First-principles data

When F⁻-induced Si–O bond scission in Si(OSiH3)(CH3)2–OSiH3 (low-k SiCOH cluster model) in aqueous solution (with 3 extra explicit water molecules and 1 M etchant, via an associative route) is calculated with PBE0-D3(BJ)/SMD//B3LYP-D4 (remark: this method missed its lab check; the change with temperature is unreliable), the log10 of the Eyring rate per bond in s⁻¹ (80 °C, 1 mol/L of etchant) is -2.0.
We ran DLPNO-CCSD(T)/CBS//B3LYP-D4 plus ωB97M-V/SMD solvation on the aqueous oxidation of the Si-H bond of Si(SiH3)F2-H (a cluster model of silicon) by H2O2 with HF (3 more explicit waters, c(etchant) = 1 mol/L, etchant preassembled, oxidation in multiple steps) (remark: this method missed its lab check; the change with temperature is unreliable) and found that its log10 of the Eyring rate per bond in s⁻¹ (80 °C, 1 mol/L of preassociated etchant) is -1.5.
We ran PBE0-D3(BJ)/SMD//B3LYP-D4 on the aqueous cleavage of the Si-N bond of Si(OPO(OH)2)(OH)2-NHSiH3 (a cluster model of nitride in phosphoric acid) by HF with HCl (3 additional explicit water molecules, 1 M preassociated etchant, associative pathway) (remark: this method missed its lab check; the change with temperature is unreliable; ωB97M-V's Si-N barriers are far below those from measured etch rates) and found that its log10 of the Eyring rate per bond in s⁻¹ (80 °C, 1 mol/L of preassociated etchant) is 9.6.
We ran r²SCAN-D4/SMD//B3LYP-D4 on Si–N bond rupture upon HF attack on the silicon nitride model compound Si(OH)3-NHSi(NH2)3 in aqueous media (with 3 extra explicit water molecules and 1 M etchant, via an associative route) (remark: this method missed its lab check; the change with temperature is unreliable; ωB97M-V's Si-N barriers are far below those from measured etch rates) and found that its log10 of the Eyring rate per bond in s⁻¹ (80 °C, 1 mol/L of etchant) is 5.7.
We ran LC-ωPBE-D3(BJ)/SMD//B3LYP-D4 on the aqueous cleavage of the Ge-Ge bond of GeH2(GeH3)-GeH3 (a cluster model of germanium) by F⁻ (2 further explicit waters, etchant at 1 mol/L, direct path with no adduct) (remark: this method missed its lab check; the change with temperature is unreliable; ωB97M-V's barriers for Ge and SiGe are far above those from measured etch rates) and found that its log10 of the Eyring rate per bond in s⁻¹ (80 °C, 1 mol/L of etchant) is -11.5.
When the aqueous cleavage of the W-O bond of WO2(OH)-OWO2OH (a cluster model of WO3) by OH⁻ (2 further explicit waters, etchant at 1 mol/L, hydrolysis) is calculated with LC-ωPBE-D3(BJ)/SMD//B3LYP-D4 (remark: this method missed its lab check; the change with temperature is unreliable; rough, as its top isn't a saddle; the metal has fewer neighbors than in many solids, so may react far more easily than its film; the metal may hold too few waters; ωB97M-V's barriers on metals are below measured ones; forms with a further bridge, which can be much lower, were left out), the log10 of the Eyring rate per bond in s⁻¹ (80 °C, 1 mol/L of etchant) is 8.9.
We ran r²SCAN-D4/SMD//B3LYP-D4 on the aqueous oxidation of the Si(OH)F-Si back bond at an edge site of an H-capped Si10 cluster modelling silicon (100), by H2O2 with HF (3 more explicit waters, c(etchant) = 1 mol/L, etchant preassembled, oxidation in multiple steps) (remark: this method missed its lab check; the change with temperature is unreliable) and found that its log10 of the Eyring rate per bond in s⁻¹ (80 °C, 1 mol/L of preassociated etchant) is 4.5.
We ran r²SCAN-D4/SMD//B3LYP-D4 on the aqueous cleavage of the Si-H bond of Si(SiH3)(OH)2-H (a cluster model of silicon) by water (helped by H3PO4) (3 further explicit waters, etchant at 1 mol/L, associative path) (remark: this method missed its lab check; the change with temperature is unreliable) and found that its log10 of the Eyring rate per bond in s⁻¹ (80 °C, 1 mol/L of etchant) is 0.4 and its log10 of the Eyring rate per bond in s⁻¹ (160 °C, 1 mol/L of etchant) is 0.8.
We ran ωB97M-V/C-PCM//B3LYP-D4 on the aqueous cleavage of the Si-C bond of SiF3-C≡CH (a cluster model of a low-k film, as made or after a plasma) by OH⁻ (with 3 extra explicit water molecules and 1 M etchant, via an associative route) (remark: this method missed its lab check; the change with temperature is unreliable) and found that its log10 of the Eyring rate per bond in s⁻¹ (80 °C, 1 mol/L of etchant) is 0.5.
When the aqueous cleavage of the Ga-Sb bond of GaCl2(H2O)-SbH2 (a cluster model of GaSb) by H3PO4 (3 further explicit waters, etchant at 1 mol/L, a path on which the metal first binds the new group) is calculated with r²SCAN-D4/SMD//B3LYP-D4 (remark: this method missed its lab check; the change with temperature is unreliable; the metal has fewer neighbors than in many solids, so may react far more easily than its film; the metal may hold too few waters; ωB97M-V's barriers on metals are below measured ones), the log10 of the Eyring rate per bond in s⁻¹ (80 °C, 1 mol/L of etchant) is 1.1 and the log10 of the Eyring rate per bond in s⁻¹ (160 °C, 1 mol/L of etchant) is 2.7.
When Zr-N bond breaking at the oxidized surface of zirconium nitride (modeled by the cluster ZrF3-NH2) by an aqueous F⁻ etchant (with 3 extra explicit water molecules and 1 M etchant, route where the new group first attaches to the metal) is calculated with DLPNO-CCSD(T)/CBS//B3LYP-D4 plus ωB97M-V/SMD solvation (remark: this method missed its lab check; the change with temperature is unreliable; the metal has fewer neighbors than in many solids, so may react far more easily than its film; the metal may hold too few waters; ωB97M-V's barriers on metals are below measured ones), the log10 of the Eyring rate per bond in s⁻¹ (80 °C, 1 mol/L of etchant) is 5.1.
We ran r²SCAN-D4/SMD//B3LYP-D4 on the breaking by HF2⁻ in the presence of NH4⁺, in water, of the Si-Si bond of an edge SiF2-Si on a ten-atom silicon cage capped with H (a (100)-face cluster model of silicon) (3 additional explicit water molecules, 1 M preassociated etchant, associative pathway) (remark: this method missed its lab check; the change with temperature is unreliable) and found that its log10 of the Eyring rate per bond in s⁻¹ (80 °C, 1 mol/L of preassociated etchant) is 3.8.
We ran LC-ωPBE-D3(BJ)/SMD//B3LYP-D4 on the acetic acid-aided breaking of the Si-N bond in Si(OH)3-N(SiH3)2, a cluster representing silicon nitride, by water in aqueous solution (with 3 extra explicit water molecules and 1 M etchant, via an associative route) (remark: this method missed its lab check; the change with temperature is unreliable; ωB97M-V's Si-N barriers are far below those from measured etch rates) and found that its log10 of the Eyring rate per bond in s⁻¹ (80 °C, 1 mol/L of etchant) is -0.5.
When the aqueous cleavage of the Si-O bond of Si(CH2OH)(OH)2-OSiH3 (a cluster model of a low-k film or a silane's monolayer) by water (3 further explicit waters, in pure water, associative path) is calculated with PBE0-D3(BJ)/SMD//B3LYP-D4 (remark: this method missed its lab check; the change with temperature is unreliable), the log10 of the Eyring rate per bond in s⁻¹ (80 °C, in pure water) is 0.3 and the log10 of the Eyring rate per bond in s⁻¹ (160 °C, in pure water) is 0.7.
We ran ωB97M-V/C-PCM//B3LYP-D4 on the aqueous cleavage of the Si-O bond of Si(CH3)F2-OSiH3 (a cluster model of a low-k organosilicate) by water (3 further explicit waters, in pure water, associative path) (remark: this method missed its lab check; the change with temperature is unreliable) and found that its log10 of the Eyring rate per bond in s⁻¹ (80 °C, in pure water) is -1.1 and its log10 of the Eyring rate per bond in s⁻¹ (160 °C, in pure water) is -0.1.
When F⁻ attack on a VO(OH)2-OVO(OH)2 cluster representing V2O5 with V–O bond rupture in aqueous medium (with 3 extra explicit water molecules and 1 M etchant, route where the new group first attaches to the metal) is calculated with LC-ωPBE-D3(BJ)/SMD//B3LYP-D4 (remark: this method missed its lab check; the vibrations don't confirm a saddle; the metal has fewer neighbors than in many solids, so may react far more easily than its film; the metal may hold too few waters; ωB97M-V's barriers on metals are below measured ones; forms with a further bridge, which can be much lower, were left out), the log10 of the Eyring rate per bond in s⁻¹ (25 °C, 1 mol/L of etchant) is 5.7.